Simulation summary

Compound & System & Functional & Remark & Energy relative to AbC AccA stacking [meV per unit cell] \\
\hline
antiparallel bilayer of GaSe-type AlSe on PtSe2 in AbC CbbC stacking & bottom-up stacking notation, uppercase anions, strained into a commensurate 1×1 cell & HSE06-D3(BJ) on r²SCAN+rVV10 geometries & not checked against measurements; sensitive to the layer spacing, which this method didn't relax & 131.53 \\